Calculated properties

According to DFT (PBEsol), the (110) face of tetragonal Fe₂CoNi₂ (I4mm) (5.2 Å thin film) has a surface energy of 2.8 J/m².
At the SevenNet-0 (machine-learned potential) level, the (110) face of tetragonal TaWO₄ (I4₁md) (9.8 Å thin film) shows a surface energy of 1.0 J/m².
At the PBE+D3(BJ) level, the (11-20) face of trigonal ordered Mg₀.₂₅Cd₀.₂₅Zn₀.₅S (P3m1) (9.8 Å thin film) (remark: doubtful: it includes the strain energy of another functional's geometry) shows a surface energy of 0.7 J/m².
When SiO2 (phase not stated) is measured, the mean surface energy is 0.287 J/m². According to DFT (PBE), the (110) face of orthorhombic tridymite (SiO₂) (C222₁) (13.1 Å thin film) has a surface energy of 1.7 J/m².